PBEsol run on YbPt3 (No. 221) finished: calculated VBM–CBM gap = 0.00 eV
r2SCAN run on CaPt2Ga2 (No. 129), (100) facet, 4.1 Å film finished: average distance from each atom to its closest neighbor = 2.551 Å, film thickness measured between the outermost atomic centers = 2.745 Å, minimum atomic pair distance r_min = 2.459 Å
HSE06 run on CdGa4O7 (No. 15), neutral O self-interstitial, 24-atom cell finished: largest host-atom relaxation distance = 0.642 Å
r2SCAN run on LiSrP (No. 194), neutral P self-interstitial, 24-atom cell, from the pure elements finished: defect formation energy = 1.50 eV
PBEsol run on V4MnAl (P4/mmm), (110) surface, 8.4 Å film finished: vacuum work function = 4.75 eV
LDA run on Ti3C2Si (P63/mmc) finished: near-Fermi-level density of states (DOS, window half-width ≈ 0.4 eV) = 0.309 states/eV per atom
HSE06 run on CaMg6Zn6 (No. 191), (10-11) facet, 8.4 Å film (remark: doubtful: it includes the strain energy of another functional's geometry) finished: γ_surf = 0.83 J/m2
r2SCAN+rVV10 run on RhTe6I3 (R-3c), Ni substituting for Rh, 1 in 4 finished: net spin magnetisation per cell = 1.001 Bohr magnetons, maximum site-projected spin moment = 0.742 Bohr magnetons
r2SCAN run on TiRh8, slab model of the (110) surface, about 11 Å thick ({100} on the underlying cubic axes), with Pt for the outermost Rh finished: near-Fermi-level density of states (DOS, window half-width ≈ 0.2 eV) = 0.988 states/eV per atom
PBEsol run on ordered LaIr2Ge1.5Si0.5 (No. 21), Al incorporated on the Ge sublattice (4-fold site), 1 in 9 finished: near-Fermi-level density of states (DOS, window half-width ≈ 0.4 eV) = 0.547 states/eV per atom
PBEsol run on Ti5Mo3C2N2 (No. 5), P incorporated on the C sublattice (next to 3 Mo and 3 Ti), 1 in 6 finished: near-Fermi-level density of states (DOS, window half-width ≈ 0.4 eV) = 0.673 states/eV per atom
HSEsol run on Ti2MoGe2Si4 (No. 21), (001) facet, 13.1 Å film finished: vacuum work function = 3.78 eV
BLYP run on RbTlS (No. 156), (11-20) facet, 10.7 Å film finished: electron affinity χ = 2.00 eV
r2SCAN run on ZnFePO5 (No. 2), neutral Fe self-interstitial, 32-atom cell (remark: doubtful: the moment doesn't fit the electron count, so bands are partly filled on this k-mesh) finished: calculated largest eigenvalue gap in the neighborhood of the Fermi level = 0.691 eV, calculated HOMO-LUMO gap = 0.000 eV
mBEEF run on KAgF6 (No. 166), (11-20) facet, 3.8 Å film finished: electron affinity χ = 7.89 eV
HSE06 run on ordered Sn0.25Si0.75 (No. 1) finished: lowest photon energy hν with α ≥ 10 μm⁻¹ = 1.868 eV, reflectance R at λ = 589 nm = 53.50 %, real refractive index (589 nm) = 6.097, absorption index k at 589 nm = 1.442, real refractive index (193 nm) = 1.019, absorption index k at 193 nm = 2.761